Computed values

compound; space group; system; functional; remark; surface energy per unit area [J m-2]; observed
(0 0 1) CrNb₂CN₂ surface; Immm; 13.8 Å film; SevenNet-l3i5 (machine-learned potential); -; 1.88; -
FeGa3; P42/mnm; (001) surface, 6.6 Å film; PET-OMat-S (machine-learned potential); -; 1.48; -
FePdNi; Imm2; (010) surface, 3.5 Å film; GGA-PBEsol; -; 2.36; -
Na₂O (sodium monoxide); Fm3̄m; (1 1 1)-oriented surface, 16.0 Å film; WC; doubtful: it includes the strain energy of another functional's geometry; 0.36; -
(0 1 0) TaW surface; Cmmm; 11.4 Å film; GGA-PBE; doubtful: it includes the strain energy of another functional's geometry; 2.75; -
(112̄0) Pb₂SeTe surface; R3̄m; 8.9 Å film; DFT-LDA; doubtful: it includes the strain energy of another functional's geometry; 0.49; -
(0001) hcp copper surface; -; 8.4 Å film; EAM (force field); -; 1.22; Cu (Fm-3m): mean surface energy 1.78 J/m²
(1 0 0) InGaAl₂N₄ surface; I4̄; 4.6 Å film; SevenNet-l3i5 (machine-learned potential); -; 1.95; -
(0 0 1) CrB-type niobium monoboride surface; -; 9.5 Å film; vdW-DF-C09; doubtful: it includes the strain energy of another functional's geometry; 3.84; -
WMoSi4; Imma; (110) surface, 3.9 Å film; SevenNet-0 (machine-learned potential); -; 1.88; -
ZnSiN2; R3m; (11-20) surface, 9.1 Å film; PBE+D3(BJ); doubtful: it includes the strain energy of another functional's geometry; 1.39; -
(0001) alpha-cobalt metal surface; P6₃/mmc; 4.0 Å film; DFT-LDA; doubtful: it includes the strain energy of another functional's geometry; 3.56; Co (β (HCP), P63/mmc): mean surface energy 2.1 J/m²
SiO₂ (silicon(IV) oxide); C222₁; (1 1 0)-oriented surface, 4.3 Å film; rev-vdW-DF2; doubtful: it includes the strain energy of another functional's geometry; 0.65; SiO2 (amorphous): mean surface energy 0.259 J/m² (296 K, heat of solution)
zinc-blende CuCl; F-43m; (110) surface, 13.1 Å film; GGA-PBEsol; doubtful: the cells may differ in a second way, such as a distortion that only some of them made, so their differences needn't come from the stated change; -0.06; -
(112̄0) TaCu surface; R3̄m; 9.7 Å film; GGA-PBE; doubtful: it includes the strain energy of another functional's geometry; 1.88; -
(1 0 0) CoPdGe surface; P4/nmm; 8.9 Å film; DFT-LDA; doubtful: it includes the strain energy of another functional's geometry; 2.00; -
(0 0 1) Ir₂Pd₃ surface; Immm; 6.8 Å film; vdW-DF-cx; doubtful: it includes the strain energy of another functional's geometry; 2.39; -
(1 1 0) ZB indium monophosphide surface; -; 22.8 Å film; Vashishta (force field); -; 0.60; surface energy 0.86 J/m² ((110) face, fracture surface energy)
(112̄0) RhCu surface; P6̄m2; 5.3 Å film; SevenNet-0 (machine-learned potential); -; 1.83; -
(0 0 1) NaCl-type yttrium monoarsenide surface; -; 8.7 Å film; PET-OMAD-S (machine-learned potential); -; 0.77; -
(1 0 0) TiNiGeV surface; Pmn2₁; 8.4 Å film; GGA-PBEsol; doubtful; 1.95; -
(101̄1) PtTe surface; R3̄m; 6.8 Å film; PET-MAD-S 1.6 (machine-learned potential); -; 0.56; -
GaSb (gallium(III) antimonide); I4̄m2; (1 0 0)-oriented surface, 16.3 Å film; PBEsol+D3(BJ); doubtful: it includes the strain energy of another functional's geometry; 0.83; -
(0 1 0) TaNbAl₆ surface; C2/m; 7.7 Å film; GGA-PBEsol; -; 2.19; -
(1 1 1) cubic dirubidium sulfide surface; -; 18.1 Å film; r²SCAN+D3(BJ); doubtful: it includes the strain energy of another functional's geometry; 0.24; -
Ta2NbC3; P-3m1; (10-10) surface, 10.9 Å film; DFT-LDA; doubtful: it includes the strain energy of another functional's geometry; 3.84; -
(0 1 0) Cs₂AuCuO₂ surface; C2/m; 11.6 Å film; GGA-PBEsol; -; 0.21; -
(0001) α-dititanium trioxide surface; -; 4.6 Å film; SevenNet-0 (machine-learned potential); -; 0.98; -
(0 0 1) TaNi₂ surface; I4/mmm; 15.6 Å film; GGA-PBEsol; -; 2.74; -
Ga4AlSb5; R3m; (11-20) surface, 4.3 Å film; r²SCAN+D3(BJ)+SOC; doubtful: it includes the strain energy of another functional's geometry; 0.58; -
(112̄0) GeSiCSn surface; R3m; 7.5 Å film; GGA-PBE; -; 1.04; -
(1 0 0) Y₂AlSnGe₂ surface; C2/m; 5.2 Å film; PET-MAD-S 1.6 (machine-learned potential); -; 1.30; -